PBEsol predicts that ordered NaMgP₀.₅Sb₀.₅ (No. 99) has a hole effective mass m_h* harmonically averaged over directions of 0.462 m0, an isotropic shear modulus μ (Hill approximation) of 19.51 GPa, a VRH Young's modulus of 49.00 GPa, a single-crystal elastic constant C11 of 75.02 GPa and a single-crystal elastic constant C12 of 7.06 GPa. MS2 predicts that Br4 Cs1 In2 Tl1 (No. 10) (remark: doubtful) has a hole effective mass m_h* harmonically averaged over directions of 1.360 m0. HSE06 predicts that Au1 N1 Sr2 (No. 166) (remark: doubtful) has a hole effective mass m_h* harmonically averaged over directions of 1.533 m0. PBEsol predicts that BeZn4Te5 (I-4m2) has a hole effective mass m_h* harmonically averaged over directions of 0.223 m0, an isotropic shear modulus μ (Hill approximation) of 26.42 GPa, a VRH Young's modulus of 67.84 GPa, a single-crystal elastic constant C11 of 92.69 GPa and a single-crystal elastic constant C12 of 23.32 GPa. AM05 predicts that CsRbSc2O4 (P-6m2) has a hole effective mass m_h* harmonically averaged over directions of 1.331 m0. LDA predicts that Al1 Nb1 O6 Sr2 (No. 123) has a hole effective mass m_h* harmonically averaged over directions of 1.232 m0. r2SCAN+SOC gives Ag1 Br3 I1 K3 (No. 8) a hole effective mass m_h* harmonically averaged over directions of 3.681 m0. r2SCAN gives LaYTl2Te3S (Pm) a hole effective mass m_h* harmonically averaged over directions of 0.341 m0, a highest Γ-point phonon frequency of the simulation cell of 216.1 cm^-1 and a mixing energy relative to LaYTl₂S₄ and LaYTl₂Te₄ in the P2/m structure of 20.78 meV per atom. PBEsol predicts that C7 Hf3 Si4 (No. 160) (remark: doubtful) has a hole effective mass m_h* harmonically averaged over directions of 2.208 m0. r2SCAN gives As1 B5 N2 P2 (No. 160) a hole effective mass m_h* harmonically averaged over directions of 0.312 m0. PBEsol predicts that Si5 Sn1 (No. 44) (remark: doubtful: the gap is so narrow that the bands may be inverted) has a hole effective mass m_h* harmonically averaged over directions of 0.190 m0. PBEsol+U predicts that ordered Mg₀.₅Cd₀.₂₅Zn₀.₂₅Se (No. 115) has a hole effective mass m_h* harmonically averaged over directions of 0.364 m0. rev-vdW-DF2 gives ordered Zn₀.₅Cd₀.₅At₂ (No. 82) ((1+1) SL) a hole effective mass m_h* harmonically averaged over directions of 0.444 m0. r2SCAN predicts that As1 In6 P3 Sb2 (No. 1) (remark: doubtful: the gap is so narrow that the bands may be inverted) has a hole effective mass m_h* harmonically averaged over directions of 0.056 m0. r2SCAN+rVV10 gives Ge1 Na2 Pb1 Se2 Te2 (No. 42) a hole effective mass m_h* harmonically averaged over directions of 0.422 m0 and a mixing energy relative to Na₂PbGeSe₄ and Na₂PbGeTe₄ in the Cm structure of -1.062 meV per atom. LDA predicts that C2 Cs1 K1 Pd1 (No. 156) has a hole effective mass m_h* harmonically averaged over directions of 0.591 m0, an isotropic shear modulus μ (Hill approximation) of 14.03 GPa, a VRH Young's modulus of 37.65 GPa, a single-crystal elastic constant C11 of 36.96 GPa and a single-crystal elastic constant C12 of 22.96 GPa. mBEEF predicts that As1 Bi1 O1 Zn1 (No. 166) has a hole effective mass m_h* harmonically averaged over directions of 0.324 m0. r2SCAN gives Co1 Sb1 Te1 (No. 198) a hole effective mass m_h* harmonically averaged over directions of 0.324 m0 and a highest Γ-point phonon frequency of the simulation cell of 243.6 cm^-1. HISS predicts that Na2LiAg2AuC6 (C2) has a hole effective mass m_h* harmonically averaged over directions of 2.072 m0, an isotropic shear modulus μ (Hill approximation) of 15.84 GPa, a VRH Young's modulus of 41.26 GPa, a highest Γ-point phonon frequency of the simulation cell of 2117 cm^-1, a mixing energy relative to Na₂LiAg₃C₆ and Na₂LiAu₃C₆ in the R32 structure of -1.799 meV per atom and a Poisson's ratio (Voigt–Reuss–Hill average) of 0.302. PBEsol gives ordered BaCa₂PSb₀.₅As₀.₅ (No. 107) a hole effective mass m_h* harmonically averaged over directions of 1.663 m0, a highest Γ-point phonon frequency of the simulation cell of 323.1 cm^-1 and a mixing energy relative to BaCa₂PSb and BaCa₂PAs in the P4mm structure of 1.891 meV per atom. r2SCAN+D3(BJ) predicts that Ga2 Mg1 O6 Sn1 (No. 146) has a hole effective mass m_h* harmonically averaged over directions of 1.657 m0. r2SCAN predicts that CsLiZn2P2 (P-3m1) has a hole effective mass m_h* harmonically averaged over directions of 0.278 m0. r2SCAN+rVV10 gives Mo3 S5 Se1 (No. 146) (remark: doubtful) a hole effective mass m_h* harmonically averaged over directions of 1.171 m0. rVV10 predicts that As2 F2 Hf1 O6 (No. 164) (remark: doubtful) has a hole effective mass m_h* harmonically averaged over directions of 2.306 m0. r2SCAN predicts that Ag2 Cu1 P1 Se4 (No. 82) (remark: doubtful) has a hole effective mass m_h* harmonically averaged over directions of 0.254 m0. GLLB-SC predicts that ordered Ca₀.₂₅Sr₀.₇₅S (No. 123) has a hole effective mass m_h* harmonically averaged over directions of 0.664 m0. HISS gives Ag1 Cu1 Mg1 Se4 Si1 (No. 82) a hole effective mass m_h* harmonically averaged over directions of 0.457 m0, an isotropic shear modulus μ (Hill approximation) of 21.64 GPa, a VRH Young's modulus of 57.88 GPa, a highest Γ-point phonon frequency of the simulation cell of 434.0 cm^-1, a mixing energy relative to MgCu₂SiSe₄ and MgAg₂SiSe₄ in the I4̄2m structure of 4.748 meV per atom and a Poisson's ratio (Voigt–Reuss–Hill average) of 0.337. TASK gives Lu2 Mg1 O4 (No. 227) a hole effective mass m_h* harmonically averaged over directions of 1.341 m0. r2SCAN predicts that Bi1 La1 Na2 S4 (No. 10) (remark: doubtful: two programs disagree under PBEsol) has a hole effective mass m_h* harmonically averaged over directions of 0.585 m0. r2SCAN gives ordered Sr₀.₂₅Ca₀.₇₅Cl₂ (No. 221) a hole effective mass m_h* harmonically averaged over directions of 0.989 m0. r2SCAN gives BeCd2ZnS4 (R3m) a hole effective mass m_h* harmonically averaged over directions of 0.502 m0. WC predicts that O6 Pb2 Si1 Ti1 (No. 123) has a hole effective mass m_h* harmonically averaged over directions of 0.393 m0.